* iron cobalt phosphide FeCoP4 (P2/m), C at the P position (C_P) (next to 2 Co, 1 Fe and 1 P), site fraction 1/16: r2SCAN lattice constant a 4.851 Å, lattice constant b 2.754 Å, lattice constant c 5.566 Å, mean distance from the doped site to its 4 nearest neighbours 2.085 Å, change in volume per atom -3.292 %